First-principles data

| Crystal | Symmetry | System | Method | Remark | Result |
|---|---|---|---|---|---|
| monoclinic ZrO2 | P21/c | Ta on Zr's site next to interstitial H, charge +1, spin 1/2, about C1 symmetry | r2SCAN on HSE06 geometries | this charge is never the stable one | total net spin on hydrogen atoms 0.02 electrons; total net spin on oxygen atoms 0.24 electrons; total net spin on tantalum atoms 0.61 electrons; total net spin on zirconium atoms 0.13 electrons |
| HfZrO4 | Pc | W on Hf's site next to interstitial H, polar orthorhombic phase, Hf and Zr in alternate (001) planes, charge +1, spin 1, about C1 symmetry | r2SCAN on HSE06 geometries | - | total net spin on hydrogen atoms 0.02 electrons; total net spin on hafnium atoms 0.03 electrons; total net spin on oxygen atoms 0.43 electrons; total net spin on tungsten atoms 1.48 electrons; total net spin on zirconium atoms 0.06 electrons |
| ferroelectric orthorhombic HfO2 | - | H_i-Ti_Hf pair, spin-1/2 center with charge +2 and roughly C1 symmetry | r2SCAN on HSE06 geometries | the electron may be partly the host's own | total net spin on hydrogen atoms 0.00 electrons; total net spin on hafnium atoms -0.02 electrons; total net spin on oxygen atoms 1.06 electrons; total net spin on titanium atoms -0.04 electrons |